Simulation summary

At the PBEsol level, AlGa4N3As2 [P1] shows an energy of mixing from Al5N3As2 and Ga5N3As2 in the C2 structure of -18.89 meV/atom.